* surface-hydroxylated m-HfO2(-111) (2.3 OH_t and 2.3 OH_br per nm²), surface Hf atom (bonded to 6 O, and to O of the adsorbate; 1.6 Å below the adsorbate-free surface's top heavy atom) beside the adsorbed product of the step O-H* + O-AlMe(OiPr)* → (O)2Al(OiPr)* + CH4 (earlier: AlMe2(OiPr) monomer binds at O-H and loses Me as CH4), coverage 0.76 per nm²: HSE06 ΔSCF on r²SCAN+rVV10 geometries (remark: its lab check passed, but had no case like this; the product may have lower forms; less sure for a transition metal in a compound) Hf 4f7/2 BE shift from the substrate signal 0.29 eV